Simulation summary

LAK on r²SCAN geometries predicts that an In atom (bonded to 5 O and 1 H; to 6 O without the defect; 2.33 Å from the defect) at an O vacancy holding one H (charge +1; as H on metal; the missing O was bonded to 4 In; nearest metals In at 2.0 Å, In at 2.3 Å, In at 2.4 Å, In at 2.5 Å and In at 3.3 Å) in In-Ga-O in the amorphous phase (In:Ga at. ratio 2:1) (remark: such values missed their lab check, which had only other elements; a learned potential made the glass; includes a lasting rearrangement of the glass) has a quadrupole coupling C_Q of ¹¹⁵In of -281 MHz.
HSE06 on r²SCAN geometries predicts that an In atom (bonded to 5 O; 3.93 Å from the defect) at an O vacancy with one H 3.2 Å away (charge -1; as H on metal; the missing O was bonded to 3 In and 1 Ga; the metals nearest to the vacant site are Zn at 1.4 Å, In at 1.8 Å, In at 2.3 Å, Ga at 3.0 Å and Ga at 3.5 Å) in amorphous InGaZnO4 with a low mass density of 5.53 g cm⁻³ (remark: such values missed their lab check, which had only other elements; a learned potential made the glass; metals trap two of the electrons, and in HSE06 such forms are almost never as stable as charge +1; includes a lasting rearrangement of the glass) has a quadrupole coupling C_Q of ¹¹⁵In of 148 MHz.